Calculated properties

formula, space group, system, method, remark, result
BeP2 (beryllium diphosphide), P41212, free holes, r²SCAN + SOC, -, (PF/τ)_max (300 K) 9.6 ×10¹⁰ W/(m K² s); (PF/τ)_max (600 K) 24 ×10¹⁰ W/(m K² s); (PF/τ)_max (900 K) 40 ×10¹⁰ W/(m K² s)
Al5AgTe8, P-42m, conduction electrons, HSE06 + SOC, -, maximum S²σ/τ at room temperature for abs(S) ≥ 100 μV/K 12 ×10¹⁰ W/(m K² s)
AlRbAs2O7, P-1, free holes, r²SCAN + SOC, "The holes are so heavy that they may hop rather than move in bands, which the calculation assumes", (PF/τ)_max (300 K) 7.4 ×10¹⁰ W/(m K² s); (PF/τ)_max (600 K) 8.6 ×10¹⁰ W/(m K² s); (PF/τ)_max (900 K) 8.7 ×10¹⁰ W/(m K² s)
ordered MgTe0.5Se0.5, I-42d, conduction electrons, HSE06 + SOC, -, maximum S²σ/τ at room temperature for abs(S) ≥ 100 μV/K 1.8 ×10¹⁰ W/(m K² s); maximum S²σ/τ at 600 K for abs(S) ≥ 100 μV/K 5.7 ×10¹⁰ W/(m K² s)
LiNbO3-type ZnPbO3, -, conduction electrons, r²SCAN + SOC, "The undoped crystal's own electrons and holes change the coefficient by 10 μV/K or more up to 10¹⁸ per cm³ at 300 K, up to 10¹⁹ at 600 K and up to 10¹⁹ at 900 K, and the second set's often at heavier doping and lower temperature too. Those values hang on the gap, and on giving electrons and holes the same relaxation time. r2SCAN usually makes a gap too narrow. HSE06 gives these bands a gap of 1.19 eV", maximum S²σ/τ at 900 K for abs(S) ≥ 100 μV/K 7.5 ×10¹⁰ W/(m K² s)
Na2GeTeO6, P-31c, conduction electrons, HSE06 + SOC, -, (PF/τ)_max (300 K) 2.9 ×10¹⁰ W/(m K² s); (PF/τ)_max (600 K) 8.1 ×10¹⁰ W/(m K² s); (PF/τ)_max (900 K) 14 ×10¹⁰ W/(m K² s)
BaAgP, P63/mmc, electrons, HSE06 + SOC, -, (PF/τ)_max (300 K) 15 ×10¹⁰ W/(m K² s); (PF/τ)_max (600 K) 47 ×10¹⁰ W/(m K² s); (PF/τ)_max (900 K) 82 ×10¹⁰ W/(m K² s)
Al4Y4O11, P1, conduction electrons, HSE06 + SOC, -, (PF/τ)_max (300 K) 7.3 ×10¹⁰ W/(m K² s); (PF/τ)_max (600 K) 17 ×10¹⁰ W/(m K² s); (PF/τ)_max (900 K) 20 ×10¹⁰ W/(m K² s)
SrZrSe3 (strontium zirconium selenide), Pnma, free holes, HSE06 + SOC, -, (PF/τ)_max (300 K) 2.9 ×10¹⁰ W/(m K² s); (PF/τ)_max (600 K) 8.3 ×10¹⁰ W/(m K² s); (PF/τ)_max (900 K) 16 ×10¹⁰ W/(m K² s)
Ag5PO4Te, P4/nmm, conduction electrons, HSE06 + SOC, -, (PF/τ)_max (300 K) 2.2 ×10¹⁰ W/(m K² s); (PF/τ)_max (600 K) 6.3 ×10¹⁰ W/(m K² s); (PF/τ)_max (900 K) 11 ×10¹⁰ W/(m K² s)
Ga2CaBa2P4, C2/m, free holes, HSE06 + SOC, -, (PF/τ)_max (300 K) 23 ×10¹⁰ W/(m K² s); (PF/τ)_max (600 K) 41 ×10¹⁰ W/(m K² s); (PF/τ)_max (900 K) 54 ×10¹⁰ W/(m K² s)
BeCu2GeTe4, I-4, free holes, r²SCAN + SOC, "The undoped crystal's own electrons and holes change the coefficient by 10 μV/K or more up to 10¹⁹ per cm³ at 300 K, up to 10²⁰ at 600 K and up to 10²⁰ at 900 K, and the second set's often at heavier doping and lower temperature too. Those values, of which some even have their sign reversed, hang on the gap, and on giving electrons and holes the same relaxation time. r2SCAN usually makes a gap too narrow. HSE06 gives these bands a gap of 0.52 eV", maximum S²σ/τ at room temperature for abs(S) ≥ 100 μV/K 4.9 ×10¹⁰ W/(m K² s); maximum S²σ/τ at 600 K for abs(S) ≥ 100 μV/K 17 ×10¹⁰ W/(m K² s); maximum S²σ/τ at 900 K for abs(S) ≥ 100 μV/K 38 ×10¹⁰ W/(m K² s)
Hg2SO4 (mercurous sulfate), P2/c, free holes, r²SCAN + SOC, -, (PF/τ)_max (300 K) 3.5 ×10¹⁰ W/(m K² s); (PF/τ)_max (600 K) 9.0 ×10¹⁰ W/(m K² s); (PF/τ)_max (900 K) 15 ×10¹⁰ W/(m K² s)
SrCaZnP2, Cmc21, holes, HSE06 + SOC, -, (PF/τ)_max (300 K) 4.4 ×10¹⁰ W/(m K² s); (PF/τ)_max (600 K) 12 ×10¹⁰ W/(m K² s); (PF/τ)_max (900 K) 23 ×10¹⁰ W/(m K² s)
NaAsF6, Fm-3m, holes, HSE06 + SOC, "The holes are so heavy that they may hop rather than move in bands, which the calculation assumes", (PF/τ)_max (300 K) 21 ×10¹⁰ W/(m K² s); (PF/τ)_max (600 K) 19 ×10¹⁰ W/(m K² s); (PF/τ)_max (900 K) 16 ×10¹⁰ W/(m K² s)
K3Nb3O12B2, P31m, conduction electrons, HSE06 + SOC, -, (PF/τ)_max (300 K) 5.3 ×10¹⁰ W/(m K² s); (PF/τ)_max (600 K) 15 ×10¹⁰ W/(m K² s); (PF/τ)_max (900 K) 30 ×10¹⁰ W/(m K² s)